{"formula": "ScCuOS", "sg": "R-3m", "xc": "MACE-MPA-0 (machine-learned potential)", "bulk modulus [GPa]": 113}
{"formula": "Zr3ON", "sg": "R32", "xc": "PBEsol", "bulk modulus [GPa]": 201}
{"formula": "Ba2ZrTaO6", "sg": "Fm-3m", "xc": "r2SCAN", "bulk modulus [GPa]": 178}
{"formula": "ZnCuAg4", "sg": "C2/m", "xc": "PBEsol", "bulk modulus [GPa]": 124}
{"formula": "Pd2Ni4Zn5Cd", "sg": "I4/mmm", "xc": "SevenNet-0 (machine-learned potential)", "bulk modulus [GPa]": 135}
{"formula": "Mg2NiCu", "sg": "Fm-3m", "xc": "HSE06", "bulk modulus [GPa]": 80}
{"formula": "Te2P2S", "sg": "R-3m", "xc": "LDA", "bulk modulus [GPa]": 46}
{"formula": "Zr2Sn3S10", "sg": "P-3m1", "xc": "HSE06+D3(BJ)", "bulk modulus [GPa]": 44}
{"formula": "PdAu2Ga", "sg": "Fmmm", "xc": "PBEsol", "bulk modulus [GPa]": 159}
{"formula": "NiGaF6", "sg": "R-3", "xc": "CHGNet 0.3.0 (machine-learned potential)", "bulk modulus [GPa]": 41}
{"formula": "Ti2Pt3", "sg": "C2/m", "xc": "PBEsol", "bulk modulus [GPa]": 225}
{"formula": "ZrGe2O6", "sg": "P-31m", "xc": "MACE-MPA-0 (machine-learned potential)", "bulk modulus [GPa]": 190}
{"formula": "Co4Mn3Fe", "sg": "Im-3m", "xc": "HSE06", "bulk modulus [GPa]": 93}
{"formula": "Pd2Si", "sg": "P4/nmm", "xc": "PBEsol", "bulk modulus [GPa]": 190}
{"formula": "InAl4Sb3As2", "sg": "R3m", "xc": "SevenNet-0 (machine-learned potential)", "bulk modulus [GPa]": 50}
{"formula": "KAlSi", "sg": "P-6m2", "xc": "PBEsol", "bulk modulus [GPa]": 34}
{"formula": "TiPdGe", "sg": "P63/mmc", "xc": "PET-OMAD-S (machine-learned potential)", "bulk modulus [GPa]": 161}
{"formula": "In2Al5As5P2", "sg": "R3m", "xc": "PBEsol", "bulk modulus [GPa]": 70}
{"formula": "K2AuCoO4", "sg": "Pm", "xc": "PBEsol", "bulk modulus [GPa]": 36}
{"formula": "VIrGe", "sg": "F-43m", "xc": "PET-OMAD-S (machine-learned potential)", "bulk modulus [GPa]": 189}
{"formula": "Ba4SiGe3O12", "sg": "P1", "xc": "MACE-MPA-0 (machine-learned potential)", "bulk modulus [GPa]": 49}
{"formula": "ordered Ge0.75Sn0.25O2", "sg": "Pmmm", "xc": "PET-OMAD-S (machine-learned potential)", "bulk modulus [GPa]": 212}
{"formula": "W3Ta", "sg": "Pm-3n", "xc": "PBEsol", "bulk modulus [GPa]": 286}
{"formula": "CsHI2", "sg": "C2/c", "xc": "rVV10", "bulk modulus [GPa]": 9}
{"formula": "RbKAg2Se2", "sg": "P4mm", "xc": "PET-MAD-S 1.6 (machine-learned potential)", "bulk modulus [GPa]": 28}
{"formula": "TiRhAl", "sg": "P63/mmc", "xc": "HSE06", "bulk modulus [GPa]": 176}
{"formula": "Ti3MoSi2", "sg": "P4/mmm", "xc": "PET-MAD-S 1.6 (machine-learned potential)", "bulk modulus [GPa]": 144}
{"formula": "Fe2PtPd", "sg": "P4/mmm", "xc": "SevenNet-l3i5 (machine-learned potential)", "bulk modulus [GPa]": 179}
{"formula": "Sc3ZnAlIn", "sg": "I4/mmm", "xc": "PET-MAD-S 1.6 (machine-learned potential)", "bulk modulus [GPa]": 73}
{"formula": "Cd3SSeTe", "sg": "Cm", "xc": "LDA", "bulk modulus [GPa]": 54}
{"formula": "NbCoSi", "sg": "P-62m", "xc": "PBEsol", "bulk modulus [GPa]": 232}
{"formula": "Ca4Mg2Sb3As", "sg": "Cm", "xc": "PBEsol", "bulk modulus [GPa]": 39}